Computed values

Q: What does r²SCAN+D3(BJ)-ATM give for tellurium substituting for bromine (TeBr) in a sheet of NbS2Br2 (1/12 substitution)?
A: The total magnetic moment per cell is 1 μ_B and the largest on-site spin moment is 0.518 μ_B.

Task: estimate the HSE12 result for tellurium substituting for astatine (TeAt) in K2LaO6At in No. 225 (1/4 substitution).
Answer: total magnetic moment per cell 1 μ_B and largest on-site spin moment 0.143 μ_B

Task: estimate the r²SCAN+D3(BJ)-ATM result for tin substituting for bismuth (SnBi) in BaBi2Al2O7 in No. 155 (1/8 substitution).
Answer: total magnetic moment per cell 1 μ_B and largest on-site spin moment 0.115 μ_B

Task: estimate the MGGAC result for a neutral native barium interstitial (Ba_{i}) in BaTl2Cr2O8 in No. 166 (simulation box of 26 atoms).
Answer: total magnetic moment per cell 1.999 μ_B and largest on-site spin moment 0.963 μ_B

Q: What does PBEsol give for iron substituting for manganese (FeMn) in LaMnF5 in No. 15 (1/4 substitution) (remark: not the ground state)?
A: The total magnetic moment per cell is 19 μ_B and the largest on-site spin moment is 4.284 μ_B.

Q: What does PBEsol give for arsenic substituting for oxygen (AsO) (site 1 of 3) in brownmillerite C2A (10% As-doped)?
A: The total magnetic moment per cell is 1 μ_B and the largest on-site spin moment is 0.458 μ_B.

Q: What does HSE06 give for a neutral N vacancy (next to 3 In and 1 Sc) in ScIn3GaN5 in R3m (30-atom cell) (remark: doubtful)?
A: The total magnetic moment per cell is 1 μ_B.

Q: What does PBEsol+U give for a neutral oxygen-site vacancy (VO) (site 1 of 6) in Mg2CuTeO6 in No. 1 (simulation box of 30 atoms)?
A: The total magnetic moment per cell is 3 μ_B and the largest on-site spin moment is 0.707 μ_B.

Task: estimate the LDA result for germanium substituting for gallium (GeGa) in Ga2Al4AsSb5 in No. 25 (1/8 substitution) (remark: doubtful).
Answer: total magnetic moment per cell 0.000 μ_B and largest on-site spin moment 0.000 μ_B

Q: What does r²SCAN+D3(BJ)-ATM give for Cu substituting for Mg (site 2 of 2) in Mg5Zn3O8 in I4/mmm (1 in 10)?
A: The total magnetic moment per cell is 1 μ_B and the largest on-site spin moment is 0.652 μ_B.

Task: estimate the PBE0 result for chlorine substituting for oxygen (ClO) in SrRu2O6 in No. 162 (1/18 substitution).
Answer: total magnetic moment per cell 5 μ_B and largest on-site spin moment 1.743 μ_B

Q: What does r2SCAN give for zinc substituting for indium (ZnIn) in In2MnZr2S6 in No. 12 (1/6 substitution) (remark: not the ground state)?
A: The total magnetic moment per cell is 14.01 μ_B and the largest on-site spin moment is 4.429 μ_B.